Calculated properties

crystal	symmetry	case	functional	ΔEf [eV]
orthorhombic LaVO₃	-	neutral O vacancy (Vac_{O}), at the O-rich extreme	r²SCAN	5.98
scheelite-type SrMoO4	I41/a	neutral O vacancy, O-rich	r²SCAN	5.40